- m-ZrO2, substitutional La impurity at the Zr site adjacent to a substitutional Si impurity at the Zr site, charge 0, spin 1/2, about C1 symmetry, nucleus: Zr with 7 O at 2.06 to 2.28 Å, 2.19 Å from the atom with the most spin: r2SCAN on HSE06 geometries (remark: a lower, rearranged state exists; the isotropic part lacks core polarization; in a test radical the isotropic part was over 25% off the all-electron value) b(⁹¹Zr) (axial hf coupling, A∥ = a + 2b) -1.48 MHz
- ordered Hf0.5Zr0.5O2 [Pc], substitutional Ga impurity at the Hf site adjacent to a substitutional Si impurity at the Hf site, polar orthorhombic phase, Hf and Zr in alternate (001) planes, charge 0, spin 1/2, about C1 symmetry, nucleus: Zr with 7 O at 2.04 to 2.33 Å, 3.45 Å from the atom with the most spin: HSE06 (remark: a lower, rearranged state exists; the isotropic part lacks core polarization) b(⁹¹Zr) (axial hf coupling, A∥ = a + 2b) 0.19 MHz